crystal, symmetry, system, theory, remark, result
cubic boron nitride, -, "pair made of N-site S and a H interstitial, in its lowest form at each charge", DFT-HSE06, not checked against measurements, "ΔE^f (q = 0, hydrostatic, ΔV/V_0 = -1.5%) 490 meV; ΔE^f (q = 0, hydrostatic, ΔV/V_0 = +1.5%) -479 meV; formation energy relative to the unstrained crystal at -2% biaxial strain in the (001) plane, most stable orientation, defect charge 0 1036 meV; formation energy relative to the unstrained crystal at +2% biaxial strain in the (001) plane, most stable orientation, defect charge 0 -980 meV; strain-induced shift in formation energy for the lowest-energy defect orientation, uniaxial stress along [110], -1% strain, q = 0 252 meV; strain-induced shift in formation energy for the lowest-energy defect orientation, uniaxial stress along [110], +1% strain, q = 0 -257 meV"
amorphous Al2O3 with 7.2 OH/nm², -, "reaction O-H* + Si2Cl6 → O-Si(SiCl3)Cl2* + HCl (first ligand exchange; SiCl3 = trichlorosilyl), 1.11 nm² cell", r²SCAN+rVV10, not checked against measurements; one patch of a glass that a learned potential made; other bonds change too, "precursor-state adsorption energy before reaction (negative = bound) -1.35 eV; reaction energy ΔE, separated reactants → separated products -1.28 eV; product-complex energy relative to the separated reactants (products adsorbed, not yet desorbed) -1.72 eV; energy cost of desorbing the gaseous product from the surface 0.45 eV"
OH-terminated α-cristobalite SiO2(101) with 4.9 single Si-OH groups per nm², -, "gain peak (mostly the symmetric C-H stretch of CH3 bonded to N) in the infrared difference spectrum (after less before, reacting groups only, field normal to the surface, 20 cm-1 line width) of the step Mg-O-H* + Hf(NMe2)4 → Mg-O-Hf(NMe2)3* + HNMe2 (earlier: MgCp2 binds at O-H and loses Cp as CpH, then H2O replaces the grafted group's Cp with OH, releasing CpH), 1.6 nm² cell", r²SCAN+rVV10, "not checked against measurements; other bonds also changed, which the equation doesn't show; the product may have lower forms", "IR intensity gain per cell, expressed as a single line of equal peak height 130 km/mol"
the reaction Rh(CH2CHCH2)(CO)2* → Rh(CO)2* + CH2CHCH2* on Si-terminated MnP-type RhSi(011) (axes b < a < c) precovered with 12.6 Si per nm², -, 1.58 nm² cell, r²SCAN+rVV10//rev-vdW-DF2, the same calculation in rev-vdW-DF2 missed its lab check on clean surfaces' barriers; the search may have missed a lower arrangement of the layer, "E_TS relative to the gas-phase reactant -1.82 eV; coverage-induced shift of the transition-state energy from its clean-surface value, both relative to the gas phase 1.17 eV"
rutile TiO2, P42/mnm, "Co on Ti's site, net spin 3 μB at charge +2 and 2 μB at charge +1", HSE06 + one-dimensional multiphonon theory, "the same atoms are lower as another defect; one charge is never the lowest (negative U); the carrier changes its orbital on the way; depends on the cell's size; the host also self-traps holes; from an extrapolated curve; such values missed their lab check badly, and real capture can be far faster", "hole capture cross-section σ_p at 300 K via direct multiphonon emission, defect charge q = +1 before capture 1.7e-15 cm²; hole capture cross-section σ_p at 150 K via direct multiphonon emission, defect charge q = +1 before capture 7.5e-16 cm²; hole capture cross-section σ_p at 450 K via direct multiphonon emission, defect charge q = +1 before capture 2.4e-15 cm²; C_p (300 K, direct multiphonon capture, defect charge q = +1 before capture) 1.2e-08 cm³/s; local Arrhenius activation energy of the cross-section for capturing a hole at charge +1, near 300 K 0.03 eV"
a shorted capacitor of wurtzite ZnO (0001) between N-ended TiN(111) electrodes, -, "8 cation planes thick, rock-salt TiN strained to fit the film, single domain", r²SCAN+rVV10, not checked against measurements; an electrode reconstructed; an interface reacted, normal component of the electric field within the film (negative if directed against the polarisation) -1.7 MV/cm
(0001) surface of β-Si3N4 bearing 6.0 NH2 and 6.0 NH per square nanometer, -, "band of the symmetric N-H stretch of hydrogen-bonded NH2 bonded to Si (the higher in wavenumber of 2 such; 2 modes per cell) at the reacting site after the step N-MoF5* + N2H4 → N-MoF4(NHNH2)* + HF (earlier: MoF6 binds at N-H and loses F as HF; one surface proton had also moved), 1.5 nm² cell", r²SCAN+rVV10, the product may have lower forms, length of the H···F or H···N hydrogen bond 2.24 Å
wurtzite gallium(III) nitride, -, "pair made of Ga-site Ca and Ga-site Mg, charge 0, spin 1, about C1 symmetry, nucleus: Ca with 4 N at 2.19 to 2.27 Å, part of the defect, 2.23 Å from the atom with the most spin", PBEsol on HSE06 geometries, the isotropic part lacks core polarization, isotropic hyperfine coupling constant a_iso of ⁴³Ca 2.10 MHz; anisotropic ⁴³Ca hyperfine constant b (A∥ = a + 2b) -2.74 MHz